{"formula": "clean W(110)", "case": "surface W atom (bonded to 10 W, and to O of the adsorbate; 0.1 Å above the adsorbate-free surface's top heavy atom) beside intact adsorbed H2O2, coverage 0.88 per nm²", "xc": "RPBE ΔSCF on r2SCAN+rVV10 geometries", "remark": "its lab check passed, but had no case like this; at best metastable, as a reacted form is lower", "W 4f7/2 core-level binding energy (CLBE, Fermi-level reference, aligned to one measured peak) [eV]": 31.39, "W 4f7/2 BE shift from the substrate signal [eV]": 0.00}
{"formula": "clean Cu(111)", "case": "reaction Cu(acac)2 → Cu(acac)* + acac* (dissociative adsorption), 0.88 nm² cell", "xc": "r2SCAN+rVV10", "zero-point energy correction to the reaction energy from the separated reactants to the product [eV]": -0.06}
{"formula": "amorphous InGaZnO4 quenched at 3 K/ps", "case": "Ga atom (with a share of the trapped electrons; neighbours O at 1.85, 1.90 and 1.90 Å; nearest metal Zn at 2.71 Å; 1.59 Å from the defect) at an O vacancy (charge 0; the missing O was bonded to 1 In, 1 Ga and 1 Zn; nearest metals Ga at 1.6 Å, Zn at 1.6 Å, In at 1.9 Å, Ga at 3.5 Å and Ga at 3.6 Å)", "xc": "HSE06 ΔSCF on r2SCAN geometries", "remark": "not checked against measurements; a learned potential made the glass", "E_B(Ga 2p) − ⟨E_B(Ga 2p, defect-free film)⟩ [eV]": -0.11}
{"formula": "Sc at the Σ5 symmetric tilt grain boundary with [001] tilt axis and (210) GB plane in bcc Mo", "case": "one solute atom per 0.89 nm²", "xc": "PBEsol", "remark": "the same calculation in r2SCAN missed its lab check", "minimum segregation energy over all sites, relative to a substitutional site in bulk Mo (negative if bound) [eV]": -0.46}